Crystal & Space group & Theory & Result \\
\hline
ordered Mg₀.₄Cd₀.₂Zn₀.₄S & P2₁ & DFT (r2SCAN) & crystal density 3.43 g/cc; ΔE vs. competing phases 18 meV per atom; cohesive energy 3.43 eV/atom \\
Ba3Pb2O3 & P4/nmm & r2SCAN+rVV10 & crystal density 7.77 g/cc; ΔE vs. competing phases 24 meV per atom; cohesive energy 4.78 eV/atom; Fermi-level density of states 0.14 per eV per atom \\